We ran transition-state theory on r2SCAN+rVV10 on the reaction MoO2Cl2 → MoO2Cl2* (between the inhibitors) at a full inhibitor layer of ethanethiol (bound by EtSH → C2H5S* + ½ H2; 5.9 per nm²) on bare molybdenum(110) (10 Pa gas pressure, 1.54 nm² cell) (remark: not checked against measurements; from a constrained structure, not a true saddle; the adsorbed precursor is ionized, so this holds only at about one per cell; the inhibitors move aside, over an unknown barrier; the top may be a constrained point on the way into the layer; with estimated vibrations) and found that its Ea(from adsorbed state, 400 °C) in the Arrhenius rate law is 0.83 eV, its log10(A / s⁻¹) for the reaction from the adsorbed state at 400 °C is 12.2 and its log10 of the first-order rate constant for reaction of the adsorbed species, in s⁻¹, at 400 °C is 5.9.

When bond cleavage in adsorbed CH3CH2CH3 yielding CH3CHCH3* + H* on the Mo/Si termination of tetragonal MoSi2(110) is calculated with rev-vdW-DF2 (remark: not checked against measurements), the reaction energy relative to isolated adsorbed species, without coadsorbate interactions is 0.43 eV.

We ran scalar-relativistic ωB97M-V on a single gas-phase pair of neutral Pd and Sb atoms (lowest electronic state found, relative to the separated-atom limit) (remark: not checked against measurements) and found that its pair interaction energy at an interatomic distance of 0.8 Å is 653.3 eV, its pair interaction energy at an interatomic distance of 0.9 Å is 410.8 eV, its pair interaction energy at an interatomic distance of 1 Å is 265.0 eV, its pair interaction energy at an interatomic distance of 1.1 Å is 172.9 eV, its pair interaction energy at an interatomic distance of 1.2 Å is 111.5 eV and its pair interaction energy at an interatomic distance of 1.3 Å is 70.97 eV.

We ran HSE06 on r2SCAN geometries on an O atom (bonded to 2 In and 2 Zn; 3.03 Å from the defect) at an O vacancy (charge 0; the missing O was bonded to 4 In; nearest metals In at 1.8 Å, In at 2.0 Å, In at 2.8 Å, In at 2.8 Å and In at 3.7 Å) in non-crystalline In-Zn oxide of metal composition In:Zn = 5:1 (remark: such values missed their lab check; a learned potential made the glass; the structure isn't a minimum in HSE06; it may ionize in a larger cell; includes a lasting rearrangement of the glass) and found that its ¹⁷O quadrupolar coupling constant C_Q is -1.96 MHz.

We ran PBEsol on V_Rh-mediated Mg_Rh diffusion in face-centered cubic Rh (path: the lowest for long-range travel) (remark: a rival form or path lies close; this method missed its lab check) and found that its migration barrier at a hydrostatic volumetric strain of -1.5% is 2.124 eV, its migration barrier at a hydrostatic volumetric strain of +1.5% is 1.975 eV, its activation energy for migration in the most favorable orientation, (111) biaxial strain of -2% is 2.122 eV, its activation energy for migration in the most favorable orientation, (111) biaxial strain of +2% is 1.870 eV, its Em under [100] uniaxial stress at -1% strain (most favourable orientation) is 1.995 eV and its Em under [100] uniaxial stress at +1% strain (most favourable orientation) is 1.934 eV.

We ran r2SCAN ΔSCF on r2SCAN+rVV10 geometries on an N atom (in C8H26N4Zr; bonded to 2 C and Zr; one of 2 alike) of reacted Zr(NMe2)4 (turned into C8H26N4Zr (with H2 from the slab, on O)) on OH/4H-SiC(0001) (1 OH on every top-layer Si) (at a coverage of 1.02/nm²) (remark: not checked against measurements; an idealized termination; other products may be lower) and found that its core-level shift (CLS) of N 1s relative to N with 2 C and one Zr as bonded neighbours in the isolated Zr(NMe2)4 molecule is -0.41 eV, its initial-state contribution to the N 1s core-level shift relative to N bonded to 2 C and Zr in gas-phase Zr(NMe2)4 is 0.58 eV and its final-state (screening) part of the N 1s shift (relative to N bonded to 2 C and Zr in gaseous Zr(NMe2)4) is -0.99 eV.

When antipolar Pbca Hf0.5Zr0.5O2 co-doped with 6.25% La and 6.25% Sc on the cation sublattice and charge-compensated by 3.12% vacancies on the O sublattice (no applied stress, one SQS realization with cell contents Hf14Zr14La2Sc2O62) is calculated with HSE06 on r2SCAN+rVV10 geometries (remark: not checked against measurements; the polar phase is strongly distorted), the energy relative to the polar orthorhombic Pca2_1 phase is 3.8 meV per formula unit.

When the polar dissociation of an isolated HCOCl molecule to HCO⁺ and Cl⁻ by electron impact is calculated with ωB97M-V//ωB97X-D3(BJ) (remark: not checked against measurements), the thermochemical threshold at 0 K is 8.15 eV.

When an O atom (bonded to 2 Ga and 2 Zn; 2.56 Å from the defect) at an O vacancy holding one H (charge +1; as H on metal; the missing O was bonded to 3 Ga; nearest metals Ga at 1.8 Å, Ga at 2.0 Å, Ga at 2.2 Å, Ga at 3.1 Å and Zn at 3.1 Å) in non-crystalline In–Ga–Zn oxide with [In]:[Ga]:[Zn] = 1:4:1 is calculated with LAK on r2SCAN geometries (remark: such values missed their lab check; a learned potential made the glass), the ¹⁷O quadrupolar coupling constant C_Q is -2.31 MHz.

When gaseous Co(CO)2(NO)(thf) (thf: tetrahydrofuran) is calculated with PBE0-D3(BJ), the Co-C bond distance, center to ligand is 1.799 angstrom, the Co-N bond distance, center to ligand is 1.691 angstrom, the Co-O bond distance, center to ligand is 2.108 angstrom, the intrinsic atomic orbital charge on the central Co is 0.75 e and the Bader charge of the central Co atom is 0.82 e.

When an O atom (bonded to 2 In and 1 Ga at 1.89 to 2.18 Å) in non-crystalline In–Ga–Zn oxide with [In]:[Ga]:[Zn] = 1:2:1 (defect-free, melt-quenched sample 2) is calculated with HSE06 on r2SCAN geometries (remark: such values missed their lab check; a learned potential made the glass), the ¹⁷O quadrupolar coupling constant C_Q is 6.27 MHz.

We ran r2SCAN+rVV10 on an N atom (bonded to C and Si; one of 4 alike) of gaseous tetrakis(isocyanato)silane (Si(NCO)4) (isolated molecule) and found that its N-C bond distance is 1.20 angstrom and its N-Si bond distance is 1.68 angstrom.